ScHf₃C₄ [Pm3̄m], (1 0 0) facet / r2SCAN (remark: on the ScHfC2 side of (100), N next to Hf, H to C) / dissociative chemisorption energy of NH₃ with fragments on neighbouring sites at the r²SCAN level -0.81 eV
Ba3CrO5 [I4/mcm] / r2SCAN / V/N 17 Å³ per atom
NbPt₃ [I4/mmm] / r2SCAN+rVV10 / calculated density 18.18 g cm⁻³ / energy above the convex hull of competing phases 14 meV per atom / E_coh per atom 7.00 eV per atom / density of states at the Fermi level 0.48 per eV per atom
RaSiC₃ [P6/mmm], (0001) facet / r2SCAN / surface energy γ 0.4 J m-2
Ti₂V₁₀W₃Ag₅ [P4/nmm] / r2SCAN / formation energy per atom 0.0 eV per atom
Be₂Al₃As₃Te₂ [Imm2], (1 0 0) facet / RPBE (remark: on (100), N next to Al, H to As) / RPBE activation energy for NH₃* dissociation 0.85 eV / ETS for NH₃ dissociation in RPBE -0.3 eV / dissociative chemisorption energy of NH₃ with fragments on neighbouring sites at the RPBE level -0.71 eV
Mg7MoSn8Sb16 [P-4] / r2SCAN+rVV10 / formation energy per atom -0.1 eV per atom
Ba₂Mg₂Pd₃Ag₁₂ [R3̄m] / r2SCAN-L / formation energy per atom -0.2 eV per atom
YSc₃O₆ [Ia3̄] / HSEsol / theoretical smallest valence-to-conduction band separation at the same k-point 5.46 eV / theoretical band-gap energy (incl. SOC) 5.41 eV / calculated density 4.32 g cm⁻³ / energy above the convex hull of competing phases 34 meV per atom
KCu₂NbS₄ [Ama2] / HSE06 / total magnetic moment per atom 0.0 μ_B/atom
AlAs [P4₂/mnm] / r2SCAN+rVV10 / calculated density 3.56 g cm⁻³ / energy above the convex hull of competing phases 79 meV per atom / E_coh per atom 3.93 eV per atom; vs measured: AlAs (zincblende, F-43m): density = 3.74 g/cm³ (300 K), cohesive energy = 4 eV per atom
Mg₆B₁₄O₂₅(PO₄)Cl [F23] / a learned potential, on slabs that it relaxed and DFT didn't / ⟨γ⟩_Wulff (MLIP-relaxed slabs, not DFT-relaxed) 1.12 J m-2 / surface area share of the dominant form in the equilibrium morphology (slabs relaxed by ML potential, not DFT) 100 % / flatness of the Wulff polyhedron based on surface slabs relaxed only with a machine-learned force field 1 / elongation of the Wulff polyhedron based on surface slabs relaxed by a machine-learned force field instead of DFT 1 / Wulff shape sphericity (MLIP-relaxed slabs, no DFT relaxation) 0.90
ZnTiO₃ [C2/m] / HSE06 / V/N 11 Å³ per atom
Re₂Al [I4/mmm] / r2SCAN / calculated density 15.57 g cm⁻³ / energy above the convex hull of competing phases -67 meV per atom / E_coh per atom 6.53 eV per atom / density of states at the Fermi level 0.46 per eV per atom
Sc₄Ag₃Ga [P4/mmm] / r2SCAN / V/N 20 Å³ per atom
Ti₃O₃N₂ [Cmcm] / the study of doping limits (r2SCAN, against HSE06's band edges) / lowest Fermi level attainable by p-type doping, referenced to the VBM 2.03 eV / n-type dopability limit below the conduction-band minimum (CBM) 0.77 eV